DFT results

With HSE06 hybrid DFT, we obtain for a magnesium-for-silicon substitution next to a sulfur-for-oxygen substitution in low quartz (SiO2) (charge state +1, total spin 1/2, approximate point group C1) (remark: this charge is never the stable one) a spin population summed over all Mg atoms of 0.00 electrons, a spin population summed over all O atoms of 0.31 electrons, a spin population summed over all S atoms of 0.68 electrons and a spin population summed over all Si atoms of 0.01 electrons.